{"formula": "Hf1 Se8 Ti3", "sg": "C2/m, No. 12", "xc": "DFT-LDA", "remark": "doubtful: it includes the strain energy of another functional's geometry", "ΔEf [eV/atom]": -1.05}
{"formula": "rutile WO2", "sg": "P42/mnm", "xc": "GGA-PBEsol", "ΔEf [eV/atom]": -1.98, "experimental value": "WO2 (P21/c): formation enthalpy -134 kcal/mol"}
{"formula": "Al4GeO4", "sg": "Cmc21", "xc": "SevenNet-l3i5 (machine-learned potential)", "ΔEf [eV/atom]": -2.06}
{"formula": "Au1 Ge1 Hf1 Si1", "sg": "P4/nmm, No. 129", "xc": "GGA-PBEsol", "ΔEf [eV/atom]": -0.41}
{"formula": "Ca3 Sr3 Zn2", "sg": "Pmm2, No. 25", "xc": "BEEF-vdW", "remark": "doubtful: it includes the strain energy of another functional's geometry", "ΔEf [eV/atom]": -0.11}
{"formula": "Zn3SnSe2Te2", "sg": "P4/mmm", "xc": "PET-OMAD-S (machine-learned potential)", "ΔEf [eV/atom]": -0.22}
{"formula": "Sc4 Sn1 Te4", "sg": "C2/m, No. 12", "xc": "PET-OMAD-S (machine-learned potential)", "ΔEf [eV/atom]": -1.10}
{"formula": "Al3 Nb2 Pt1", "sg": "P63/mmc, No. 194", "xc": "r²SCAN", "ΔEf [eV/atom]": -0.78}
{"formula": "C1 Ga1 Ti3", "sg": "Pm-3m, No. 221", "xc": "GGA-PBEsol", "ΔEf [eV/atom]": -0.70}
{"formula": "Mo1 Se6 Ti1 Zr1", "sg": "Cm, No. 8", "xc": "r2SCAN+rVV10", "ΔEf [eV/atom]": -1.07}
{"formula": "K1 O3 Ru1", "sg": "R-3, No. 148", "xc": "GGA-PBEsol", "ΔEf [eV/atom]": -1.32}
{"formula": "C1 In1 Ti2", "sg": "R3m, No. 160", "xc": "HSE", "remark": "doubtful: it includes the strain energy of another functional's geometry", "ΔEf [eV/atom]": -0.79}
{"formula": "As1 Sb1", "sg": "P63/mmc, No. 194", "xc": "vdW-DF3-opt1", "remark": "doubtful: it includes the strain energy of another functional's geometry", "ΔEf [eV/atom]": 0.14}
{"formula": "Mn2Mo", "sg": "C2/m", "xc": "r²SCAN", "remark": "doubtful", "ΔEf [eV/atom]": 0.17}
{"formula": "SrRh4P3", "sg": "P4/mmm", "xc": "optB86b-vdW", "remark": "doubtful: it includes the strain energy of another functional's geometry", "ΔEf [eV/atom]": -0.87}
{"formula": "Co4 Sb3 Sn1 Zr8", "sg": "Cm, No. 8", "xc": "GGA-PBEsol", "ΔEf [eV/atom]": -0.57}
{"formula": "BaPb2Nb2O8", "sg": "R3m", "xc": "DFT-LDA", "remark": "doubtful: it includes the strain energy of another functional's geometry", "ΔEf [eV/atom]": -2.47}
{"formula": "Li2 Mg1 S4 Sn1", "sg": "I-42m, No. 121", "xc": "GGA-PBEsol", "ΔEf [eV/atom]": -1.05}
{"formula": "WPtNi6", "sg": "P4/mmm", "xc": "HSE", "ΔEf [eV/atom]": 0.07}
{"formula": "Cd1 Hg3 S3 Se1", "sg": "R3m, No. 160", "xc": "WC", "remark": "doubtful: it includes the strain energy of another functional's geometry", "ΔEf [eV/atom]": -0.35}
{"formula": "Ba1 Pd1 Sb2", "sg": "Cmcm, No. 63", "xc": "HSE", "ΔEf [eV/atom]": -0.95}
{"formula": "scandium niobate", "sg": "I41/a, No. 88", "xc": "HSE", "ΔEf [eV/atom]": -3.24}
{"formula": "YCuS2", "sg": "R-3m", "xc": "MACE-MPA-0+D3(BJ) (machine-learned potential)", "ΔEf [eV/atom]": -1.33}
{"formula": "Si3Te4", "sg": "R-3m", "xc": "rev-vdW-DF2", "ΔEf [eV/atom]": 0.08}